First-principles data

formula	symmetry	system	functional	remark	result
VNiCu	Imm2, #44	-3% [001] uniaxial strain	DFT (PBEsol)	doubtful: the k-mesh, or the interpolation on it, may be too coarse	density of states at the Fermi level 0.690 states/eV per atom
CaZrC4	P-1	+2.4% biaxial strain in the (001) plane	DFT (LDA)	-	density of states at the Fermi level 0.262 states/eV per atom
delta′-NbN	-	NiAs-type starting geometry	DFT (r2SCAN)	-	density of states at the Fermi level 0.292 states/eV per atom; mean Fermi velocity 4.583 10⁵ m/s
Mn₃CoNi₂P₃	Amm2, #38	-	LDA (VWN)	-	density of states at the Fermi level 0.514 states/eV per atom; spin polarisation near the Fermi level -66.30 %; largest spin moment on one atom 2.514 μB
Ga₂PSb	R3m, #160	in the unit cell of In₂PSb	DFT (PBEsol)	-	density of states at the Fermi level 0.077 states/eV per atom
CdSiS₃	-	isolated sheet	rev-vdW-DF2	-	density of states at the Fermi level 0.328 states/eV per atom
δ′-Ti₂N	-	-	DFT (LDA)	-	density of states at the Fermi level 0.409 states/eV per atom
NiCuAl	P3m1	+3.6% biaxial strain in the (10-10) plane, other dimensions held	DFT (PBEsol)	-	density of states at the Fermi level 0.525 states/eV per atom; mean Fermi velocity 5.057 10⁵ m/s; energy relative to the unstrained cell 31.09 meV/atom; mean in-plane stress, positive in tension 10.55 GPa
CsYCr2O6	P4/mmm	-	DFT (PBE)	-	density of states at the Fermi level 0.279 states/eV per atom; spin polarisation near the Fermi level 100 %; largest spin moment on one atom 1.634 μB
Ta₂WC₃	P3̄m1, #164	-	DFT (LDA)	-	density of states at the Fermi level 0.401 states/eV per atom
SnReO₅	I4mm, #107	under 1.5 GPa	DFT (LDA)	-	density of states at the Fermi level 0.358 states/eV per atom
Ni₆PSn₂	P6̄2m, #189	in the unit cell of Ni₆BSn₂	DFT (r2SCAN)	-	density of states at the Fermi level 0.222 states/eV per atom